First-principles data

trigonal LaZrTaO₆ in P-31c | DD-r2SCANH | calculated band gap 6.9 eV